Calculated properties

* Ba<sub>4</sub>PbSeI<sub>2</sub> (space group No. 10), S<sub>I</sub> defect (site 1 of 2), 1-in-8 replacement: MACE-MPA-0 (machine-learned potential) ΔE<sub>sub</sub> -0.18 eV
* PtCuAl (space group P-3m1), neutral Cu vacancy (site 2 of 2), 36-atom cell: DFT-PBEsol D(E) averaged from about 0.4 eV below to about 0.4 eV above E<sub>F</sub> 0.338 states/eV per atom
* SrMgGa4 (space group P-6m2), (11-20) surface, 6.6 Å film: HISS D(E) averaged from about 0.2 eV below to about 0.2 eV above E<sub>F</sub> 0.389 states/eV per atom
* (110) LiZrRhSn surface (space group No. 216), film thickness 9.0 Å: r²SCAN+rVV10 (remark: doubtful: the gap is so narrow that the bands may be crossed or inverted) computed E<sub>g</sub> 0.02 eV
* bilayer nickelate La326: DFT-r2SCAN D(E) averaged from about 0.4 eV below to about 0.4 eV above E<sub>F</sub> 0.194 states/eV per atom
* MgHgZn2Te2Se2 (space group P1): PET-MAD-S 1.6+D3(BJ) (machine-learned potential) compression modulus 49 GPa
* ScHCl (space group No. 166), V<sub>H</sub><sup>0</sup> defect, 24-atom supercell: r²SCAN+D3(BJ)-ATM D(E) averaged from about 0.4 eV below to about 0.4 eV above E<sub>F</sub> 0.112 states/eV per atom
* silica (space group No. 36), H<sub>O</sub> defect (site 2 of 5), 1-in-16 replacement: vdW-DF-C09 total spin magnetic moment of the cell 1 μ_B, highest spin magnetic moment among all atomic sites 0.308 μ_B